Computed values

| formula | system | method | remark | ΔE_sol(La) (hex. La2O3 in, monoclinic HfO2 out) [eV per La] |
|---|---|---|---|---|
| vacuum-separated Hf0.5Zr0.5O2 (001) slab containing 6 cation layers and constructed from the monoclinic structure (space group P21/c) | Hf and Zr alternating by plane, 2×1 in-plane cell, bare surfaces, substitutional La on Hf (2) and O vacancies (1) per 53 Å² cell, dopants in the middle of the film | r2SCAN+rVV10 | not checked against measurements | 0.456 |